Simulation summary

Crystal  System  Method  Remark  Minimum segregation energy over all sites, relative to a substitutional site in bulk CuAl2 (negative if bound) [eV]
P substituting for Cu at the (101)[010] symmetric tilt grain boundary in θ-CuAl2  one solute atom per 0.92 nm²  DFT-PBEsol  not checked against measurements; a lower structure of the clean boundary exists; the solute relaxes over 1 Å off that site  0.23